With r²SCAN, we obtain for diffusion of the pair of substitutional Cl and a vacancy on N sites along the (10-12) twin boundary in WC-type TaN (remark: not checked against measurements; not relaxed in its magnetic state) an energy of the defect at the boundary minus that of the same defect in bulk TaN of -4.56 eV.